First-principles data

| compound | symmetry | system | experiment | theory | remark | result |
|---|---|---|---|---|---|---|
| In4As3N | Pm-3m | - | - | HISS | - | density of states N(E) averaged over approximately E_F ± 0.4 eV 0.358 states/eV per atom; largest normal-mode wavenumber at the simulation cell's Brillouin-zone center 213.2 1/cm |
| KYPo2 | P63/mmc | - | - | HSE | - | calculated band gap 1.8 eV |
| YTaAs | I4/mmm | (001) in-plane biaxial strain of +0.75% | - | r²SCAN+SOC | - | volume per atom 21 Å^3/atom |
| Cs3KRb2Au3Br3 | Cm | using the Cs3KRb2Au3Cl3 cell parameters | - | CAM-B3LYP | - | calculated band gap 5.9 eV |
| Na2Li2SnO4 | C2/m | - | - | GGA-PBEsol | - | bulk modulus B_0 70 GPa |
| AlAu | P-6m2 | (3,3) superlattice | AlAu (monoclinic B31, P21/m): resistivity = 12.4 μΩ cm | r²SCAN | - | intrinsic resistivity at 300 K 10 μΩ-cm |
| YSc2Ni3 | P4/mmm | using the YSc2Pd3 cell parameters | - | HSE | - | calculated band gap 0.0 eV |
| ScHfZnCd | P4mm | - | - | DFT-LDA | doubtful: it includes the strain energy of another functional's geometry | formation enthalpy -0.2 eV atom⁻¹ |
| Ca2C3 | C2/m | - | - | r²SCAN | - | formation enthalpy -0.3 eV atom⁻¹ |
| Rb2KTlI4 | P2/m | - | - | GGA-PBEsol | - | bulk modulus B_0 13 GPa |
| SrMgPtGe2 | I-4m2 | - | - | WC | doubtful: it includes the strain energy of another functional's geometry | formation enthalpy -0.7 eV atom⁻¹ |
| SrCaAu2Ga2 | P-3m1 | [1-100] axis strained by +1.5%, remaining dimensions unchanged | - | SevenNet-0 (machine-learned potential) | without LO-TO splitting | maximum zone-center phonon frequency (no LO-TO splitting) 172 1/cm |